At the r2SCAN meta-GGA level, Cs4Ca2Cl4IBr3 [Amm2] (+1% uniaxial strain along [010]) shows a mean electron effective mass of 0.38 m_e.